## (10-11)-oriented hexagonal Zr2N2Se surface (P63/mmc, hexagonal), 9.2 Å thin film
r²SCAN+rVV10 results
calculated smallest valence-to-conduction band gap at the same k-point: 1.417 eV

## (100)-oriented orthorhombic AlSiP3 surface (Pnma, orthorhombic), 5.9 Å thin film
MS0 results
remark: doubtful: the cells may differ in a second way, such as a distortion that only some of them made, so their differences needn't come from the stated change
valence band maximum below the vacuum level: 5.5 eV